[rev-vdW-DF2] W2ReS4Te2 [P3m1]: density = 8.511 g/cm3, average nearest-neighbor distance = 2.526 Å, cell length a = 3.233 Å, c-axis lattice parameter = 20.20 Å, Re-site bond length averaged over the 6 nearest neighbours = 2.719 Å